Computed values

- hexagonal BN, vacancy on the boron sublattice complexed with a hydrogen interstitial, at the measured lattice, charge -2, C1 symmetry: HSE06 (remark: the structure may be metastable in r2SCAN) d(H–N) at the defect 1.052 Å, H···N distance from the defect H atom to the nearest acceptor it points toward 1.677 Å
- zincblende ZnSe [F-43m], nitrogen on the selenium site complexed with a hydrogen interstitial, charge state 0, C_3v symmetry: PBEsol at r2SCAN's lattice bond length r(H–N) at the defect centre (64-site cell, one-point Brillouin-zone sampling) 1.036 Å
- wurtzite GaN, arsenic on the nitrogen site complexed with a hydrogen interstitial, Cs-symmetric defect, net charge +1: RPBE at r2SCAN's lattice bond length r(H–N) at the defect centre (72-site cell, one-point Brillouin-zone sampling) 1.045 Å
- β-Si3N4 [P6_3/m], germanium on the silicon site complexed with a hydrogen interstitial, Cs-symmetric defect, net charge -1: HSE06 at r2SCAN's lattice d(H–N) at the defect 1.010 Å, H···N distance from the defect H atom to the nearest acceptor it points toward 2.279 Å